First-principles data

compound, system, theory, "outermost interlayer spacing change (+ expansion, − contraction) [%]"
"ideal flat Ir-terminated IrAl(100) surface in the CsCl-type phase, free of adsorbates", primitive surface cell, r²SCAN, -16.3